Ba1 O6 Sr1 Zr2 (space group Amm2, No. 38) (+4.5% biaxial strain in the (001) plane) was studied in GGA-PBEsol, where its volume equals 15.3 Å³/atom.

Within PBE+U, Ba1 Cr1 O5 Sr2 (space group I4/mcm, No. 140) is found to have a volume of 16.0 Å³/atom.

Within GGA-PBE, a sheet of Mo2 Re1 Te8 W1 is found to have an average distance from each atom to its closest neighbor of 2.708 Å, a separation of the outermost nuclei along the surface normal of 3.720 Å, an a of 3.517 Å, a b-axis length of 12.44 Å and a mean Te-site bond distance (CN = 3) of 2.729 Å.

Hf1 N6 Nb1 Zr4 (space group Cm, No. 8) (+3% biaxial strain in the (001) plane) was studied in r²SCAN, where its density of states within about 0.4 eV of the Fermi energy equals 0.360 states/eV per atom, its E(ε) − E(0) equals 33.73 meV atom⁻¹ and its average in-plane stress (tensile positive) equals 14.86 GPa.

ThPd2Ge2 (space group I4/mmm) was studied in r²SCAN, where its volume equals 18.9 Å³/atom.

Within GFN1-xTB (tight binding), As1 In6 P5 (space group Cm, No. 8) is found to have a frequency of the lowest Γ-point optical mode (negative values denote imaginary frequencies) of 20.24 cm^-1.

SnSi4C2Ge3 (space group Cm) was studied in GFN1-xTB (tight binding), where its computed bandgap energy equals 0.00 eV.

Experiment gives HfO2 (phase not stated) a smallest direct gap of 5.9 eV. Within HSE06@PBE, cubic hafnium oxide is found to have a computed minimum direct band gap of 5.600 eV.